Zr2NbCo4Ge4 (Imm2) by r2SCAN -> volume 14.4 Å³/atom
antiperovskite Sr3NSb by r2SCAN -> volume 28.0 Å³/atom
AgAuIn2Te8 (P-1) by PBEsol -> volume 27.8 Å³/atom
BaSr3Hf2Se8 (Pm) by HSE06 -> volume 31.6 Å³/atom